Task: estimate the RPBE + defect scattering theory result for O at a vacancy of Al near Al on Zr's site in Al3Zr4 (P6/mmm) (one Zr(2d) atom replaced) (remark: not checked against measurements).
Answer: residual resistivity in the dilute limit (averaged over directions) 61.8 μΩ cm per at.%

Task: estimate the RPBE + defect scattering theory result for an added S atom in CoSi2 (Fm-3m) (having taken the site of one Co, which it pushed off) (remark: not checked against measurements; less reliable, as a host atom has left its site; probably only metastable against splitting into two defects).
Answer: residual resistivity in the dilute limit 21.4 μΩ cm per at.%